With GGA-PBE, we obtain for Co₁₀YLu (#191) a mass per unit volume of 8.65 g/cm3, an energy relative to the most stable decomposition products of 33 meV atom⁻¹, an E_coh of 4.99 eV atom⁻¹ and a density of states at the Fermi level of 1.68 per eV per atom.
With r²SCAN, we obtain for Eu₂NBr (#164) a mass per unit volume of 7.39 g/cm3, an energy relative to the most stable decomposition products of 17 meV atom⁻¹, an E_coh of 4.22 eV atom⁻¹ and a density of states at the Fermi level of 0.49 per eV per atom.